{"compound": "bare (111)-oriented nickel surface", "system": "ordered monolayer of the alcohol C4H10O (R-OH → RO* + ½ H2, R = butyl), coverage 3.85 molecules nm⁻², 1 per surface cell", "method": "optB88-vdW on rev-vdW-DF2 geometries", "remark": "this kind of calculation missed its lab check; such changes were mostly too negative; noisy by about 0.05 eV", "work function shift relative to the uncoated surface [eV]": -1.70}
{"compound": "bare (111)-oriented aluminum surface", "system": "ordered monolayer of the phosphonic acid C8H19O3P (R-PO(OH)2 → RPO3H* + ½ H2, R = octyl), coverage 4.84 molecules nm⁻², 1 per surface cell", "method": "r2SCAN+rVV10 on rev-vdW-DF2 geometries", "remark": "this kind of calculation missed its lab check; such changes were mostly too negative; a thicker slab binds a little more weakly", "work function shift relative to the uncoated surface [eV]": -2.22}
{"compound": "hydroxylated α-Al2O3(1-102) with 4.1 terminal and 4.1 bridging OH per nm²", "system": "ordered monolayer of the silanetriol C8H20O3Si (O-H* + R-Si(OH)3 → O-Si(OH)2R* + H2O, R = octyl), coverage 4.11 molecules nm⁻², 1 per surface cell", "method": "optB88-vdW on rev-vdW-DF2 geometries", "remark": "this kind of calculation missed its lab check; such changes were mostly too negative; the silanes aren't cross-linked; protons moved, so the layer isn't quite the equation's product", "ΔWF upon coating (vacuum-level offset, band bending not included) [eV]": 0.91}
{"compound": "bare TiN(100)", "system": "ordered monolayer of the amine C4H11N (R-NH2 → RNH2*, R = butyl), 4.48 molecules per nm², 2 per cell", "method": "optB88-vdW on rev-vdW-DF2 geometries", "remark": "this kind of calculation missed its lab check; such changes were mostly too negative; noisy by about 0.05 eV; its size may be too small, as electrons can leak through the layer", "work function shift relative to the uncoated surface [eV]": -1.52}
{"compound": "bare monoclinic ZrO2(-111)", "system": "ordered monolayer of the sulfonic acid C4H10O3S (R-SO3H → RSO3* + H*, R = butyl, H* on a surface anion), 4.51 molecules per nm², 2 per cell", "method": "rev-vdW-DF2", "remark": "this kind of calculation missed its lab check; such changes were mostly too negative", "ΔWF upon coating (vacuum-level offset, band bending not included) [eV]": -0.87}
{"compound": "bare (100)-oriented copper surface", "system": "ordered monolayer of the carboxylic acid C12H25NO2 (R-COOH → RCOO* + ½ H2, R = 11-aminoundecyl), coverage 4.51 molecules nm⁻², 2 per surface cell", "method": "r2SCAN+rVV10 on rev-vdW-DF2 geometries", "remark": "this kind of calculation missed its lab check; such changes were mostly too negative", "work function shift relative to the uncoated surface [eV]": -1.62}
{"compound": "bare Mo(110)", "system": "ordered monolayer of the carboxylic acid C8H8O2 (R-COOH → RCOO* + ½ H2, R = benzyl), 3.58 molecules per nm², 1 per cell", "method": "BEEF-vdW on rev-vdW-DF2 geometries", "remark": "this kind of calculation missed its lab check; such changes were mostly too negative; a carboxylate has bent over, and binds through its carbon too", "work function shift relative to the uncoated surface [eV]": -0.58}
{"compound": "clean RuAl(110)", "system": "ordered monolayer of the alkyne C8H6 (R-C≡CH → RCC* + ½ H2, R = phenyl), coverage 3.19 molecules nm⁻², 2 per surface cell", "method": "optB88-vdW on rev-vdW-DF2 geometries", "remark": "this kind of calculation missed its lab check; r2SCAN+rVV10's magnetism here may be an artefact; such changes were mostly too negative; noisy by about 0.05 eV", "work function shift relative to the uncoated surface [eV]": -1.02}
{"compound": "bare hexagonal La2O3(0001)", "system": "ordered monolayer of the thiol C18H38S (R-SH → RS* + H*, R = octadecyl, H* on a surface anion), 2.99 molecules per nm², 2 per cell", "method": "BEEF-vdW on rev-vdW-DF2 geometries", "remark": "this kind of calculation missed its lab check; such changes were mostly too negative; includes a rearrangement of the surface", "ΔWF upon coating (vacuum-level offset, band bending not included) [eV]": -0.17}
{"compound": "bare rutile TiO2(110)", "system": "ordered monolayer of the sulfonic acid C4H10O3S (R-SO3H → RSO3* + H*, R = butyl, H* on a surface anion), 3.49 molecules per nm², 2 per cell", "method": "rev-vdW-DF2", "remark": "this kind of calculation missed its lab check; sensitive to the slab's thickness; such changes were mostly too negative", "ΔWF upon coating (vacuum-level offset, band bending not included) [eV]": -0.61}
{"compound": "bare (111)-oriented rhodium surface", "system": "ordered monolayer of the carboxylic acid C13H23F3O2 (R-COOH → RCOO* + ½ H2, R = 12,12,12-trifluorododecyl), coverage 4.6 molecules nm⁻², 2 per surface cell", "method": "rev-vdW-DF2", "remark": "this kind of calculation missed its lab check; such changes were mostly too negative", "work function shift relative to the uncoated surface [eV]": 0.05}
{"compound": "bare wurtzite ZnO(10-10)", "system": "ordered monolayer of the sulfonic acid C18H38O3S (R-SO3H → RSO3* + H*, R = octadecyl, H* on a surface anion), 2.98 molecules per nm², 1 per cell", "method": "rev-vdW-DF2", "remark": "this kind of calculation missed its lab check; such changes were mostly too negative", "ΔWF upon coating (vacuum-level offset, band bending not included) [eV]": 0.03}
{"compound": "bare tetragonal SrTiO3(001), SrO-ended", "system": "ordered monolayer of the phosphonic acid C8H19O3P (R-PO(OH)2 → RPO3H* + H*, R = octyl, H* on a surface anion), coverage 2.2 molecules nm⁻², 2 per surface cell", "method": "optB88-vdW on rev-vdW-DF2 geometries", "remark": "this kind of calculation missed its lab check; such changes were mostly too negative; protons moved, so the layer isn't quite the equation's product; includes a rearrangement of the surface", "ΔWF upon coating (vacuum-level offset, band bending not included) [eV]": 2.08}
{"compound": "bare (0001)-oriented cobalt surface", "system": "ordered monolayer of the carboxylic acid C13H10O2 (R-COOH → RCOO* + ½ H2, R = biphenyl-4-yl), coverage 4.76 molecules nm⁻², 2 per surface cell", "method": "optB88-vdW on rev-vdW-DF2 geometries", "remark": "this kind of calculation missed its lab check; such changes were mostly too negative; noisy by about 0.05 eV", "work function shift relative to the uncoated surface [eV]": -1.78}
{"compound": "bare (111)-oriented iridium surface", "system": "ordered monolayer of C6H6O (R-OH → RO* + ½ H2, R = phenyl), coverage 5.24 molecules nm⁻², 2 per surface cell", "method": "BEEF-vdW on rev-vdW-DF2 geometries", "remark": "this kind of calculation missed its lab check; such changes were mostly too negative", "work function shift relative to the uncoated surface [eV]": -1.36}
{"compound": "bare Pt(111)", "system": "ordered monolayer of the sulfonic acid C4H10O3S (R-SO3H → RSO3* + ½ H2, R = butyl), 5 molecules per nm², 1 per cell", "method": "rev-vdW-DF2", "remark": "this kind of calculation missed its lab check; such changes were mostly too negative; includes a rearrangement of the surface", "work function shift relative to the uncoated surface [eV]": -2.49}